Computed values

formula, system, functional, paramagnetic DFT+DMFT gap [eV], largest long-lived local moment along one axis in paramagnetic DMFT [Bohr magnetons], maximum instantaneous local moment along a single axis (DMFT) [Bohr magnetons]
scacchite (manganese(II) chloride), "double counting: following, kelvin: 600", "PBEsol+DMFT at 600 K, paramagnetic", 5.3, 4.9, 4.87